Computed values

1. Y3CuZn2 in P4/mmm: PBEsol bulk elastic modulus 70 GPa
2. Sn4Pb3GeSe2Te6 in Pm: PET-MAD-S 1.6 (machine-learned potential) bulk elastic modulus 25 GPa
3. Ca2Pb2TeS3 in I4/mmm: PBEsol bulk elastic modulus 54 GPa
4. TiAg5 in P4/mmm: r2SCAN bulk elastic modulus 109 GPa
5. Ta3Ti2V2C7 in R-3m: PET-OMAD-S (machine-learned potential) bulk elastic modulus 280 GPa
6. VPd5 in Cmmm: PET-OMat-S (machine-learned potential) bulk elastic modulus 173 GPa
7. Ta5VCrGa in Pmm2: MACE-MPA-0 (machine-learned potential) bulk elastic modulus 149 GPa
8. Nb2Al3Pt3 in Pmmn: PBEsol bulk elastic modulus 187 GPa
9. InAl4As3Sb2 in C2: PET-OMat-S (machine-learned potential) bulk elastic modulus 56 GPa
10. Ta4RhCo in P4/mcc: PBEsol bulk elastic modulus 241 GPa
11. Zr4Au4AlGa3 in P-43m: PBEsol bulk elastic modulus 130 GPa
12. TiFeH in Pmma: PET-OMat-S (machine-learned potential) bulk elastic modulus 163 GPa
13. MgGaAlS3Te in P1: HSE06 bulk elastic modulus 40 GPa
14. SrSiV2O8 in P-3: LDA+U bulk elastic modulus 46 GPa
15. Cd4SnS3Te2 in R3m: PBEsol bulk elastic modulus 67 GPa
16. Hf2ZrS4Se2 in Cm: PET-OMat-S+D3(BJ) (machine-learned potential) bulk elastic modulus 38 GPa
17. Ba2SrCd6N6 in P-31m: PET-MAD-S 1.6 (machine-learned potential) bulk elastic modulus 91 GPa
18. BaNi2Si in R-3m: PBEsol bulk elastic modulus 78 GPa
19. YAgTe2 in P-421m: r2SCAN bulk elastic modulus 45 GPa
20. SrSnS2F in P4/nmm: PET-MAD-S 1.6 (machine-learned potential) bulk elastic modulus 58 GPa
21. La4AsPTe2 in Pmm2: HSE06 bulk elastic modulus 64 GPa
22. TiNb2N3 in P-6m2: PBEsol bulk elastic modulus 315 GPa
23. W2Co3Ni3 in R32: MACE-MPA-0 (machine-learned potential) bulk elastic modulus 273 GPa
24. Pd2Ni3 in R-3m: EAM (force field) bulk elastic modulus 151 GPa